Calculated properties

Calculations on tetragonal LaYBi (100) in P4/nmm (t_film = 9.2 Å) with r²SCAN+SOC (remark: doubtful: it includes the strain energy of another functional's geometry) yield a surface energy γ of 0.94 J/m².

With DFT-PBEsol, we obtain for tetragonal HfWO4 (100) in P4/nmm (t_film = 3.5 Å) (remark: doubtful: the cells may differ in a second way, such as a distortion that only some of them made, so their differences needn't come from the stated change) an ionisation energy of 3.77 eV.

Calculations on the V_Nb⁰ defect (site 2 of 3) in rhombohedral ZrNb3C3 in R3m (28-atom supercell) with DFT (r2SCAN) yield an electronic density of states near the Fermi level (within about 0.4 eV) of 0.474 states/eV per atom.

Calculations on a neutral Mo vacancy in MoFe4Pt in F-43m (24-atom cell) with r²SCAN+rVV10 (remark: doubtful) yield an electronic density of states near the Fermi level (within about 0.4 eV) of 0.659 states/eV per atom, a spin polarisation near the Fermi level of -24.96 %, a total magnetization of the cell of 37.36 μ_B and a maximum local spin moment of 2.686 μ_B.